First-principles data

| compound | space group | system | theory | remark | result |
|---|---|---|---|---|---|
| vacancy of B beside O on N's site in free-standing monolayer h-BN | - | - | DFT-HSE06 | such values missed their lab check | (0/−1) acceptor level above the valence band 2.90 eV; charge-state transition energy E(0/-1) on the absolute vacuum scale -3.67 eV |
| 2H-MoTe2 | P63/mmc | interstitial K | DD-RSH-CAM | a lower state may be missing; a less sure level; this method missed its lab check | (+1/0) donor level above the valence band 1.00 eV; (+1/0) donor level below the conduction band 0.14 eV |
| Ge<sub>4</sub>SeS<sub>3</sub> | #2 | silicon at the sulfur position, ordered-alloy cell, site 2i, Ge coordination number 3, mean interatomic distance to these Ge atoms 2.44 Å | r2SCAN+rVV10 with HSE06 band edges | a charge may not be stable | (+4/+2) transition level above the valence band 0.07 eV; (+4/+2) transition level below the conduction band 1.55 eV; (+2/0) transition level above the valence band 0.28 eV; (+2/0) transition level below the conduction band 1.34 eV; (0/−1) acceptor level above the valence band 0.59 eV; (0/−1) acceptor level below the conduction band 1.02 eV |
| Al<sub>8</sub>SbAs<sub>7</sub> | #216 | tin at the antimony position, ordered phase of the alloy | DFT-HSE06 | a lower state may be missing; not checked against measurements | (0/−1) acceptor level above the valence band 0.73 eV; (0/−1) acceptor level below the conduction band 0.93 eV |